DFT results

Compound, System, Theory, Remark, Result
"HfO₂:Sc (Pca2₁, 12.5% cation-site substitution, 3.12% of O sites vacant for charge balance)", "(001) film, -2% biaxial strain, Hf₂₈Sc₄O₆₂ SQS cell, single domain, axis 1 = long axis, axis 3 ∥ P (fluorite reference)", DFT-LDA, not checked against measurements, elastic constant C11 445 GPa; elastic constant C22 417 GPa; elastic constant C33 432 GPa; elastic constant C23 161 GPa; elastic constant C13 150 GPa; elastic constant C12 207 GPa
wurtzite Al₀.₇₅Sc₀.₂₅N with Si on 2.08% of the cation sites and C on 2.08% of the anion sites, "stress-free, Al₃₅Sc₁₂SiCN₄₇ SQS supercell, one configuration, monodomain", r2SCAN+rVV10, not checked against measurements, elastic constant C11 333 GPa; elastic constant C12 151 GPa; elastic constant C13 129 GPa; elastic constant C33 245 GPa; elastic constant C44 107 GPa
wz-AlN with a cation-site Yb concentration of 8.33%, "stress-free, Al₄₄Yb₄N₄₈ SQS supercell, one configuration, monodomain", DFT-LDA, not checked against measurements, elastic constant C11 356 GPa; elastic constant C12 146 GPa; elastic constant C13 123 GPa; elastic constant C33 315 GPa; elastic constant C44 106 GPa
wurtzite AlN with Ca on 16.7% of the cation sites and Hf on 16.7% of the cation sites, "(0001) film at -1% biaxial strain, one quasi-random Al32Ca8Hf8N48 cell, single domain", r2SCAN+rVV10, not checked against measurements, elastic constant C11 280 GPa; elastic constant C12 138 GPa; elastic constant C13 120 GPa; elastic constant C33 244 GPa; elastic constant C44 76 GPa
polar orthorhombic (Pca21) ZrO2 with Gd on 6.25% of the cation sites and compensating vacancies on 1.56% of the O sites, "(111) film at +2% biaxial strain, one quasi-random Zr30Gd2O63 cell, single domain, axis 1 the long one and 3 along the polarization as counted from fluorite", GGA-PBEsol, not checked against measurements, elastic constant C11 284 GPa; elastic constant C22 351 GPa; elastic constant C33 355 GPa; elastic constant C23 116 GPa; elastic constant C13 85 GPa; elastic constant C12 110 GPa
wz-AlN with a cation-site B concentration of 16.7%, "film orientation (0001), +1% biaxial strain, single quasi-random Al₄₀B₈N₄₈ supercell, mono-domain", GGA-PBEsol, not checked against measurements, elastic constant C11 389 GPa; elastic constant C12 130 GPa; elastic constant C13 117 GPa; elastic constant C33 356 GPa; elastic constant C44 125 GPa
"AlN (wurtzite), Mg content 25% and Ta content 12.5% of cation sites", "stress-free, Al₃₀Mg₁₂Ta₆N₄₈ SQS supercell, one configuration, monodomain", HSE, not checked against measurements, elastic constant C11 308 GPa; elastic constant C12 129 GPa; elastic constant C13 111 GPa; elastic constant C33 229 GPa; elastic constant C44 96 GPa
wurtzite AlN with Ga on 4.17% of the cation sites and Y on 4.17% of the cation sites, "stress-free, one quasi-random Al44Ga2Y2N48 cell, single domain", r²SCAN, not checked against measurements, elastic constant C11 376 GPa; elastic constant C12 138 GPa; elastic constant C13 110 GPa; elastic constant C33 358 GPa; elastic constant C44 113 GPa
"HfO₂:Ba (Pca2₁, 3.12% cation-site substitution, 1.56% of O sites vacant for charge balance)", "(111) film, -1% biaxial strain, Hf₃₁BaO₆₃ SQS cell, single domain, axis 1 = long axis, axis 3 ∥ P (fluorite reference)", GGA-PBEsol, not checked against measurements, elastic constant C11 394 GPa; elastic constant C22 368 GPa; elastic constant C33 365 GPa; elastic constant C23 123 GPa; elastic constant C13 123 GPa; elastic constant C12 153 GPa
polar orthorhombic (Pca21) ZrO2 with Sr on 6.25% of the cation sites and compensating vacancies on 3.12% of the O sites, "(001) film at +2% biaxial strain, one quasi-random Zr30Sr2O62 cell, single domain, axis 1 the long one and 3 along the polarization as counted from fluorite", GGA-PBEsol, not checked against measurements, elastic constant C11 230 GPa; elastic constant C22 304 GPa; elastic constant C33 302 GPa; elastic constant C23 95 GPa; elastic constant C13 74 GPa; elastic constant C12 70 GPa
wurtzite ZnO with Na on 4.17% of the cation sites and Al on 4.17% of the cation sites, "stress-free, one quasi-random Zn44Na2Al2O48 cell, single domain", DFT-LDA, not checked against measurements, elastic constant C11 214 GPa; elastic constant C12 133 GPa; elastic constant C13 118 GPa; elastic constant C33 227 GPa; elastic constant C44 38 GPa
"HfO₂:Y (Pca2₁, 6.25% cation-site substitution, 1.56% of O sites vacant for charge balance)", "(111) film, +1% biaxial strain, Hf₃₀Y₂O₆₃ SQS cell, single domain, axis 1 = long axis, axis 3 ∥ P (fluorite reference)", GGA-PBEsol, not checked against measurements, elastic constant C11 340 GPa; elastic constant C22 373 GPa; elastic constant C33 371 GPa; elastic constant C23 121 GPa; elastic constant C13 102 GPa; elastic constant C12 132 GPa
"HfO₂:Lu (Pca2₁, 18.8% cation-site substitution, 4.69% of O sites vacant for charge balance)", "at zero stress, single quasirandom Hf₂₆Lu₆O₆₁ supercell without domain walls, tensor axes: 1 long axis, 3 along P (P = 0 in fluorite)", GGA-PBEsol, not checked against measurements; the polar phase is strongly distorted; a more distorted form of the stress-free polar phase is lower, elastic constant C11 322 GPa; elastic constant C22 397 GPa; elastic constant C33 388 GPa; elastic constant C23 133 GPa; elastic constant C13 103 GPa; elastic constant C12 130 GPa
"GaN (wurtzite), Sr content 4.17% and Zr content 4.17% of cation sites", "stress-free, Ga₄₄Sr₂Zr₂N₄₈ SQS supercell, one configuration, monodomain", r²SCAN, not checked against measurements, elastic constant C11 318 GPa; elastic constant C12 130 GPa; elastic constant C13 102 GPa; elastic constant C33 334 GPa; elastic constant C44 85 GPa
wurtzite-type Zn₀.₆₇Mg₀.₃₃O substituted with lithium on 4.17% of the cation sites and compensating oxygen vacancies on 2.08% of the oxygen sites, "stress-free, Zn₃₀Mg₁₆Li₂O₄₇ SQS supercell, one configuration, monodomain", HSE, not checked against measurements, elastic constant C11 194 GPa; elastic constant C12 105 GPa; elastic constant C13 92 GPa; elastic constant C33 178 GPa; elastic constant C44 45 GPa
cation-deficient wurtzite AlN with 2.08% of cation sites vacant to compensate Hf on 6.25% of cation sites, "film orientation (0001), -3% biaxial strain, single quasi-random Al₄₄Hf₃N₄₈ supercell, mono-domain", GGA-PBEsol, not checked against measurements, elastic constant C11 388 GPa; elastic constant C12 174 GPa; elastic constant C13 114 GPa; elastic constant C33 383 GPa; elastic constant C44 85 GPa